Computed values

Cr solute atom in the [001]-tilt Σ5 (210) symmetric grain boundary of bcc Mo (solute concentration at the boundary of 1 atom/0.89 nm²) was studied in r²SCAN (remark: not checked against measurements; the fracture surfaces are metastable), where its segregation energy to the free surface, referenced to a substitutional solute in bulk Mo, most favourable site on either fracture surface (negative favours segregation) equals -1.04 eV.